Computed values

Compound  Space group  System  Method  Remark  Result  experiment
RaYbF5  #15  -  DFT (r2SCAN)  -  Yb 5d PDOS per atom integrated over occupied states 0.9; DOS-weighted average of E − E_VBM over occupied Yb 5d states -3.48 eV; Yb 4f PDOS per atom integrated over occupied states 13; DOS-weighted average of E − E_VBM over occupied Yb 4f states -1.06 eV; F 2p PDOS per atom integrated over occupied states 5.7; DOS-weighted average of E − E_VBM over occupied F 2p states -2.63 eV  -
Sr4GeP4  #218  -  hybrid DFT (HSE06)  -  calculated band gap E_g 1.75 eV  -
ScVO2(SeO3)2  P21/c  -  DFT (r2SCAN)  -  slope of E_g versus pressure -41.2 meV/GPa; calculated bandgap volume deformation potential α_V 1.57 eV; calculated rate of change of the minimum vertical gap with the natural logarithm of volume 1.53 eV; hydrostatic bulk modulus 38.2 GPa  -
Ca2Mo3O8  P-1  -  r2SCAN+U  -  shear modulus G 48.4 GPa; Young's modulus E 129 GPa; Poisson's coefficient ν 0.33; volumetric mass density 4.72 g/cm³; hydrostatic bulk modulus 123 GPa; universal anisotropic index 0.56  -
MgGe2Br6  #12  -  r2SCAN+rVV10  -  hole effective mass m_h* at 28° from the (001) normal 0.87 m_0; hole eff. mass (b direction) 1.8 m_0; m*_h (6° off [10−1]) 2.9 m_0  -
CoPd3  #44  -  DFT (r2SCAN)  -  saturation magnetisation μ_0M_s 0.62 T; spin polarization of the density of states at the Fermi level -65 %  CoPd3 (phase not stated): saturation moment per atom 0.85 μB (extrapolated to 0 K and infinite field, magnetic induction)
LiTl3Zr2S6  #12  -  DFT (r2SCAN)  -  cell volume per atom 23.5 Å³ per atom  -
TiAgZn4  #191  -  DFT (r2SCAN)  -  saturation magnetisation μ_0M_s 0.052 T; spin polarization of the density of states at the Fermi level 4 %  -
Sc12FeAl3  #65  -  DFT (r2SCAN)  -  first-neighbor distance r(Sc–Fe) 2.98 Å; smallest scandium–scandium separation d_min 2.99 Å; first-neighbor distance r(Sc–Al) 3.10 Å  -
Sr2PtAg  #11  -  DFT (r2SCAN)  -  resistivity × MFP, worst axis 36.9 ×10⁻¹⁶ Ω m²  -
Ni5PtAl2  #55  -  DFT (r2SCAN)  -  resistivity × MFP, worst axis 14.6 ×10⁻¹⁶ Ω m²; spin polarization of the current 10 %  -
La2NiGe3  #25  -  DFT (r2SCAN)  -  spectral reflectance R(λ) at 450 nm 46 %; spectral reflectance R(λ) at 550 nm 47 %; spectral reflectance R(λ) at 633 nm 50 %; spectral reflectance R(λ) at 650 nm 51 %  -
Ba2In4Ga3Sn  #115  Sn-119 Moessbauer spectrometry  DFT (r2SCAN)  -  δ_IS (Sn, rel. to CaSnO3 or SnO2) 2.30 mm/s; Mössbauer quadrupole splitting of tin 1.09 mm/s; Sn-site V_zz -13.2 ×10²¹ V/m²; electric field gradient asymmetry η at the tin nucleus 0.00  -
NaZnHP2O7  #2  -  DFT (r2SCAN)  -  shear modulus G 35.7 GPa; Young's modulus E 90.6 GPa; Poisson's coefficient ν 0.27; volumetric mass density 3.39 g/cm³; hydrostatic bulk modulus 64.2 GPa; universal anisotropic index 0.47  -
V5CrAl2  #139  -  DFT (r2SCAN)  -  compression modulus 155 GPa  -
Pr4Mg5Ge6  #36  -  DFT (r2SCAN)  metallic, and in good metals electrons carry most of the heat  Pugh's ductility index (B/G) 1.31; longitudinal sound velocity 4.97 km/s; S-wave velocity V_S 3.06 km/s; average sound speed v_avg 3.38 km/s; Θ_D 349 K; glass limit of κ_lat 0.74 W/mK  -
KNpVCl6  #163  -  r2SCAN+U+rVV10  -  E_form -2.08 eV atom⁻¹  -
Mg14MnTiO16  Pmmm  -  DFT (r2SCAN)  -  site-averaged Mn spin moment (incl. induced contributions) 4.88 μB; site-averaged Ti spin moment (incl. induced contributions) 1.88 μB  -
Li4Sc3US8  #166  -  DFT (r2SCAN)  -  site-resolved magnetic moment (Sc) 0.09 μB; site-resolved magnetic moment (U) 2.25 μB  -
SrAgSn2  #63  -  DFT (r2SCAN)  -  spectral position of the reflectivity minimum 670 nm; dip reflectance 49 %  -
HfIr7  #225  -  DFT (r2SCAN)  -  mean Bader atomic volume of hafnium 10.6 Å3; mean Bader atomic volume of iridium 15.3 Å3  -
TiFe4Al  #216  -  DFT (r2SCAN)  -  ε_1 at 633 nm -2.0; imaginary dielectric function ε_2(633 nm) 26  -
Ag3MnS4  #121  -  DFT (r2SCAN)  -  Mn-site V_zz 0.84 ×10²¹ V/m²; electric field gradient asymmetry η at the manganese nucleus 0.00; magnitude of C_Q(Mn) 6.72 MHz; highest nuclear quadrupole resonance frequency of manganese 2.02 MHz; S-site V_zz 3.59 ×10²¹ V/m²; electric field gradient asymmetry η at the sulfur nucleus 0.20  -
RbNaPbO3  C2/c  -  DFT (r2SCAN)  -  electron effective mass m_n* (density of states) 0.43 m_0; electron effective density of states (Nc) at 300 K 7.1e+18 per cm³; ΔE to next CB 2.06 eV; hole effective mass m_h* 4.9 m_0; hole density-of-states effective mass 8.6 m_0; N_V (300 K) 6.3e+20 per cm³  -